First-principles data

Calculations on SrSc2O2 (space group I4/mmm, tetragonal) with r²SCAN yield a cell volume per atom of 20.4 Å3/atom.